{"compound": "interstitial C near the interface of SiO2 on 4H-SiC(11-20)", "system": "0.7 Å into the amorphous SiO2 from interface 2, bonded to 1 C + 1 O at charge +2, bonded to 1 C + 1 O + 1 Si at charge -2", "method": "HSE06", "remark": "one site in one model; one charge is only metastable; this method missed its lab check", "(-1/-2) charge transition level above the VBM of 4H-SiC [eV]": 4.12, "EC − E(-1/-2) for 4H-SiC [eV]": -0.99, "defect level (-1/-2) above EV of a-SiO₂ [eV]": 6.24, "E_CBM(a-SiO₂) − ε(-1/-2) [eV]": 1.23}
{"compound": "C interstitial near the Al₂O₃/4H-SiC(0001) interface", "system": "3.6 Å into the 4H-SiC from interface 2, the C face, (000-1), of 4H-SiC against Al2O3, bonded to 1 C + 3 Si at charge +2, bonded to 1 C + 3 Si at charge -2", "method": "r2SCAN", "remark": "one site in one model; includes a wider rearrangement of the stack; not converged with the cell's size; the same calculation in HSE06 missed its lab check", "(-1/-2) charge transition level above the VBM of 4H-SiC [eV]": 2.01}